First-principles data

SevenNet-0 (machine-learned potential) predicts that the (110) surface of Nb2Au3 (space group I4/mmm) (6.1 Å film) has a surface energy per unit area of 1.25 J m⁻². hybrid DFT (HSE06) predicts that the (0 0 1) face of Zr2Ti2N3 (space group C2/m) (film thickness 5.1 Å) (remark: doubtful: it includes the strain energy of another functional's geometry) has a surface energy per unit area of 2.16 J m⁻². DFT (PBEsol) gives the (100) surface of La2Rh2In (space group P4/mbm) (7.6 Å film) a surface energy per unit area of 1.10 J m⁻². PET-OMat-S (machine-learned potential) gives the (101) surface of LaPd4Sn2 (space group I4/mcm) (5.8 Å film) a surface energy per unit area of 0.91 J m⁻².